According to DFT-r2SCAN, the (11-20) surface of PbCdSnTe3 (P3m1) (8.8 Å film) has a mean distance to the nearest neighbour of 2.922 Å, a distance between the film's outermost nuclei of 7.576 Å and a shortest distance between two atoms of 2.821 Å.
According to DFT-PBE, the (111) surface of vacancy-ordered double perovskite Rb2WCl6 (Fm-3m) (5.7 Å film) (remark: doubtful: it includes the strain energy of another functional's geometry) has a surface energy of 0.10 J/m2.
According to DFT-PBEsol, PdSeS (P2_1/c, No. 14) has a calculated gap between filled and empty levels of 0.000 eV.
At the rev-vdW-DF2 level, a neutral platinum-on-sulfur antisite (next to 1 Hf and 2 Pt) in PtHfS2Se2 (Pm, No. 6) (24-atom host supercell, chemical potentials taken from the elemental phases) shows a defect formation energy of 1.58 eV.
At the DFT (LDA) level, a (001) slab of α-tungsten silicide (11.7 Å thin film) shows a surface energy of 2.85 J/m2.
At the rev-vdW-DF2 level, Ti4C2Te3Se (Amm2, No. 38) shows a mean distance from Se to its 4 nearest neighbours of 2.613 Å.
At the RPBE level, the (11-20) surface of InGaSb2 (P3m1) (4.5 Å film) (remark: doubtful: it includes the strain energy of another functional's geometry) shows a surface energy of 0.18 J/m2.
According to r2SCAN+rVV10, iron replacing rhodium in shandite Sn2Rh3S2 (R-3m, No. 166) (8.33% Fe doping) (remark: doubtful) has a density of states within about 0.4 eV of the Fermi level of 0.407 states/eV per atom.
At the r2SCAN+D3(BJ) level, ordered Hf0.5Zr0.5O2 (P-4m2, No. 115) shows a calculated widest gap near the Fermi level of 4.856 eV and a calculated gap between filled and empty levels of 4.856 eV.
According to DFT-PBEsol, mercury replacing cadmium in CdSrPI (Pmm2, No. 25) (1/8 substitution) has a substitution energy of 0.04 eV.
At the PBE+D3(BJ) level, a (0001) slab of hcp metallic silver (P6_3/mmc, No. 194) (7.0 Å thin film) (remark: doubtful: it includes the strain energy of another functional's geometry) shows a surface energy of 1.40 J/m2. When Ag (Fm-3m) is measured, the mean surface energy is 1.14 J/m².
At the DFT-r2SCAN level, HfZr3Sn4S16 (P2/m) shows a mean distance from Zr to its 6 nearest neighbours of 2.585 Å and a mean distance from Hf to its 6 nearest neighbours of 2.557 Å.
At the DFT-r2SCAN level, an atomically thin sheet of BiSb3Te6 shows an electron affinity of 4.33 eV.
At the DFT-PBE level, a neutral gallium vacancy in gallium(III) antimonide (GaSb) (I-4m2, No. 119) (Ga-rich chemical potentials, 32 atoms per supercell, biaxial ε∥ = +3% in (001)) (remark: doubtful: it includes the strain energy of another functional's geometry) shows a defect formation energy of 1.84 eV.
At the vdW-DF-C09 level, a sheet of SnMoO5 (P21/m) (2 layers) shows an electron affinity of 5.96 eV.
According to DFT-PBEsol, AlInCdO4 (R3m, No. 160) has a mean electron mass of 0.21 m_e.